First-principles data

HSEsol gives Cs24Sn7As2Te22Se in P1 (no spin) an enthalpy of formation of -0.94 eV atom⁻¹. r²SCAN gives CsPd₃GeSi in No. 187 an enthalpy of formation of -0.39 eV atom⁻¹. r²SCAN gives Zn₁₉Sn(CN₂)₂₀ in No. 1 an enthalpy of formation of -0.12 eV atom⁻¹. r²SCAN gives ScTiRh2SbTe in P-4m2 an enthalpy of formation of -1.05 eV atom⁻¹. r2SCAN+D4 gives Zr₂N₃H₂ in No. 166 an enthalpy of formation of -1.27 eV atom⁻¹. r²SCAN gives SrYPd6 in P4/mmm an enthalpy of formation of -0.63 eV atom⁻¹. HSEsol gives BAs₃O₆ in No. 2 an enthalpy of formation of -1.55 eV atom⁻¹. r2SCAN+rVV10 predicts that CaMg₈Hg₂₂RuSe₃₂ in No. 111 has an enthalpy of formation of -0.54 eV atom⁻¹.